First-principles data

a shorted capacitor of wurtzite AlN (0001) between SrO-ended SrMoO3(001) electrodes (8 cation planes thick, cubic perovskite SrMoO3 strained to fit the film, single domain, at the interface that the polarization points toward) was studied in r2SCAN+rVV10 (remark: not checked against measurements; an electrode reconstructed; an interface reacted), where its areal density of contacts from the film's Al to the electrode's O equals 6.7 per nm², its shortest length of contacts from the film's Al to the electrode's O equals 1.77 Å, its mean length of contacts from the film's Al to the electrode's O equals 1.78 Å, its areal density of contacts from the film's Al to the electrode's Sr equals 20.0 per nm², its shortest length of contacts from the film's Al to the electrode's Sr equals 3.00 Å and its mean length of contacts from the film's Al to the electrode's Sr equals 3.35 Å.